Calculated properties

Crystal & Space group & System & Method & Remark & Result & experimental value \\
\hline
NiLi$_8$ & I4/mmm, no. 139 & - & LDA & - & near-Fermi-level density of states (DOS, window half-width ≈ 0.2 eV) 0.454 states/eV per atom & - \\
Zr$_6$In$_2$N & P4/mmm, no. 123 & - & LDA & - & near-Fermi-level density of states (DOS, window half-width ≈ 0.2 eV) 1.028 states/eV per atom & - \\
MgAg$_4$As$_2$ & R-3m, no. 166 & - & GGA-PBEsol & - & near-Fermi-level density of states (DOS, window half-width ≈ 0.2 eV) 0.150 states/eV per atom & - \\
Mg$_3$Y$_2$Co$_2$ & Cmmm, no. 65 & +2.4% [100]/[010] shear strain & r2SCAN+rVV10 & - & near-Fermi-level density of states (DOS, window half-width ≈ 0.2 eV) 0.663 states/eV per atom & - \\
HfPdMn & I4mm, no. 107 & - & r²SCAN & not the ground state & near-Fermi-level density of states (DOS, window half-width ≈ 0.2 eV) 0.572 states/eV per atom; mean Fermi velocity ⟨v$_F$⟩ 4.513 10⁵ m/s; spin polarization near E$_F$ -36.62 %; shear modulus (VRH average) 54.50 GPa; Young's modulus (Voigt–Reuss–Hill average) 143.4 GPa; C11 176.7 GPa & - \\
CrZnO$_2$ & R-3m, no. 166 & - & GGA-PBEsol & - & near-Fermi-level density of states (DOS, window half-width ≈ 0.2 eV) 0.344 states/eV per atom; mean Fermi velocity ⟨v$_F$⟩ 3.629 10⁵ m/s; spin polarization near E$_F$ 56.85 %; highest spin moment of any atom 2.535 Bohr magnetons & - \\
PtZn2Ge & P63/mmc & -1.5% biaxial strain in the (0001) plane & LDA & - & near-Fermi-level density of states (DOS, window half-width ≈ 0.2 eV) 0.188 states/eV per atom & - \\
bcc niobium & - & -1.6% isotropic strain within the (110) plane & optB88-vdW & - & near-Fermi-level density of states (DOS, window half-width ≈ 0.2 eV) 1.587 states/eV per atom; mean Fermi velocity ⟨v$_F$⟩ 5.416 10⁵ m/s; total energy per atom referenced to zero strain 3.770 meV per atom; ⟨σ$_∥$⟩ (tension positive) -1.865 GPa & - \\
VWSi$_2$C$_4$ & P3m1, no. 156 & - & SCAN & - & near-Fermi-level density of states (DOS, window half-width ≈ 0.2 eV) 0.301 states/eV per atom & - \\
NaIn$_3$ & Pm-3m, no. 221 & - & WC & doubtful & near-Fermi-level density of states (DOS, window half-width ≈ 0.2 eV) 0.540 states/eV per atom; mean Fermi velocity ⟨v$_F$⟩ 9.075 10⁵ m/s & - \\
Au$_2$Cu & Cmcm, no. 63 & (001)-plane biaxial strain: +2%, cell clamped out of plane & r²SCAN & - & near-Fermi-level density of states (DOS, window half-width ≈ 0.2 eV) 0.272 states/eV per atom; total energy per atom referenced to zero strain 11.10 meV per atom; ⟨σ$_∥$⟩ (tension positive) 5.563 GPa & - \\
CoPt$_3$ & Cmmm, no. 65 & - & LDA+SOC & - & near-Fermi-level density of states (DOS, window half-width ≈ 0.2 eV) 1.334 states/eV per atom; highest spin moment of any atom 1.865 Bohr magnetons; maximum magnitude of the site-projected orbital moment 0.060 Bohr magnetons & CoPt3 (L1_2 ordered, Pm-3m): ordered moment = 1.64 μB (for Co, bulk, chemically ordered, polarized neutron scattering) \\
Mn$_2$NiMoO$_6$ & R3, no. 146 & - & GGA-PBEsol & doubtful & near-Fermi-level density of states (DOS, window half-width ≈ 0.2 eV) 0.542 states/eV per atom; spin polarization near E$_F$ -12.38 %; highest spin moment of any atom 3.573 Bohr magnetons & - \\
Pd$_3$Sn & Fm-3m, no. 225 & - & LDA & - & near-Fermi-level density of states (DOS, window half-width ≈ 0.2 eV) 0.411 states/eV per atom; mean Fermi velocity ⟨v$_F$⟩ 8.463 10⁵ m/s & - \\
VMo$_8$ & I4/mmm, no. 139 & (001)-plane biaxial strain: +2.4%, cell clamped out of plane & r²SCAN & - & near-Fermi-level density of states (DOS, window half-width ≈ 0.2 eV) 0.537 states/eV per atom; total energy per atom referenced to zero strain 33.15 meV per atom; ⟨σ$_∥$⟩ (tension positive) 13.57 GPa & - \\
Pd7In & I4/mmm & at 7.5 GPa & SCAN & - & near-Fermi-level density of states (DOS, window half-width ≈ 0.2 eV) 1.142 states/eV per atom & - \\